Calculated properties

SevenNet-l3i5 (machine-learned potential) run on hexagonal Mn5FeGe3 (space group P63/mcm, #193), neutral missing Fe atom, 36-atom cell, from the pure elements finished: formation energy = -0.22 eV
r²SCAN+SOC run on Mg2Ta2Ir3 (space group R-3m), neutral Ir vacancy (11-fold site), 28-atom cell, from the pure elements (remark: doubtful: it includes the strain energy of another functional's geometry) finished: formation energy = 3.51 eV
r²SCAN+D3(BJ)-ATM run on orthorhombic BiNO4 (space group Aem2, #39) (remark: doubtful) finished: hole conductivity effective mass (directional harmonic mean) = 3.918 mₑ
PBEsol run on orthorhombic CrPdAgAu (space group Pmmm, #47) finished: cell volume per atom = 15.6 Å³ per atom
OFR2 run on rhombohedral BaRhCu2 (space group R3m, #160) finished: density of states within about 0.2 eV of the Fermi energy = 0.496 states/eV per atom, avg. Fermi velocity vF = 5.134 10⁵ m/s
PBEsol run on hcp silver finished: density of states within about 0.4 eV of the Fermi energy = 0.277 states/eV per atom
r2SCAN run on trigonal Co3CuAl2 (space group P3m1, #156), (11-20)-oriented surface, 7.8 Å film finished: calculated VBM–CBM gap = 0.00 eV
OFR2 run on hexagonal V3GaC2 (space group P63/mmc, #194), Ge at the Ga position, 1 in 8 (remark: doubtful: it includes the strain energy of another functional's geometry) finished: substitutional energy = 0.24 eV